Simulation summary

BaSrScTiO6 [F-43m] was studied in AM05, where its mean density of states in a window of roughly ±0.4 eV centred on E_F equals 0.610 states/eV per atom.